{"compound": "Ta3MnGa2C2", "space_group": "P3m1", "system": "Zr substituting for Ta (site 2 of 3), 1 in 12", "method": "r2SCAN meta-GGA", "lattice parameter a [Å]": 3.111, "lattice parameter c [Å]": 13.22, "average distance from the dopant site to its 3 nearest neighbors [Å]": 2.265, "ΔV_atom/V_atom [%]": 1.196}
{"compound": "silver(III) oxide", "space_group": "Fdd2, No. 43", "system": "Bi_Ag defect, 1-in-12 replacement", "method": "r2SCAN meta-GGA", "lattice parameter a [Å]": 10.78, "length of lattice vector b [Å]": 13.19, "lattice parameter c [Å]": 3.593, "average distance from the dopant site to its 4 nearest neighbors [Å]": 2.221, "ΔV_atom/V_atom [%]": 1.671}
{"compound": "In2 Rh3 Ti1", "space_group": "P4/mmm, No. 123", "method": "r2SCAN meta-GGA", "lattice parameter a [Å]": 3.087, "lattice parameter c [Å]": 10.05, "density [g cm⁻³]": 10.17, "⟨dNN⟩ [Å]": 2.705, "Ti–neighbour distance averaged over the 8 closest atoms [Å]": 2.629}
{"compound": "Al5 Cu1", "space_group": "P-3m1, No. 164", "method": "r2SCAN meta-GGA", "lattice parameter a [Å]": 2.809, "lattice parameter c [Å]": 13.22}